1. amorphous form of InGaZnO4, Zn atom (neighbours O at 1.90, 1.90, 1.97 and 2.12 Å; nearest metal Zn at 2.78 Å; 4.67 Å from the defect) at an O vacancy (charge +1; the missing O was bonded to 2 Ga and 1 Zn; nearest metals Ga at 2.3 Å, Zn at 2.7 Å, Ga at 3.2 Å, Ga at 3.3 Å and Zn at 3.5 Å): DFT-r2SCAN (remark: a learned potential made the glass; this form is never the stable one in HSE06) integrated s spin density within the atom's PAW sphere -0.003 electrons, n_p↑ − n_p↓ within the atomic PAW sphere -0.002 electrons, d-projected spin population within the atomic PAW sphere 0.009 electrons